Computed values

Within WC, MgO (space group Pm-3m) is found to have a theoretical band gap of 2.43 eV. Experiment gives MgO (Fm-3m) a band gap of 7.83 eV.